[r²SCAN] monoclinic lanthanum(III) tungstate (La2W3O12) (space group C2/c): calculated band gap = 4.3 eV
[r2SCAN+rVV10] rhombohedral Rb2Ba3Au18 (space group R-3m): volume per atom = 23 Å³/atom
[r²SCAN] cubic Rb2GeW3O12(100) slab (space group P4_332): specific surface energy = 0.7 J/m²
[r2SCAN+rVV10, harmonic] rhombohedral ordered Cd0.5Zn0.5Te (space group R3m): frequency of the lowest-lying optic mode at the Brillouin-zone centre (r²SCAN, imaginary taken as negative) = 33 1/cm, highest Γ-point phonon frequency without LO-TO splitting (r2SCAN) = 176 1/cm, ω_min at cell-doubling q-points (r2SCAN, negative if imaginary) = 25 1/cm, r2SCAN imaginary soft-mode frequency (most negative value, 0 if none) = 0 1/cm, highest frequency in the r²SCAN phonon dispersion = 195 1/cm, r2SCAN phonon frequency averaged over all modes = 113 1/cm
[r2SCAN+rVV10] monoclinic AcAsS (space group P2_1/m): mass density = 7.11 g/cc, energy relative to competing phases = 17 meV per atom, cohesion energy = 5.23 eV per atom, N(E_F) = 0.01 per eV per atom
[r2SCAN+U] tetragonal Sr2GeVO6 (space group I4/mmm): volume per atom = 11 Å³/atom
[r2SCAN+rVV10] BaLa27As26 (space group Pm-3m), (110) surface: specific surface energy = 0.8 J/m²
[r2SCAN+rVV10] HgAlSiAs3 (space group C222), (001) surface (remark: may be polar): specific surface energy = 1.0 J/m²